Calculated properties

Task: estimate the HSE06@PBE result for the (0001) surface of Mg2Pt3O8 in R-3m (14.5 Å film).
Answer: CBM depth below vacuum 4.92 eV

Task: estimate the PET-OMat-S (machine-learned potential) result for Sn3GeSi8 in P1.
Answer: K0 67 GPa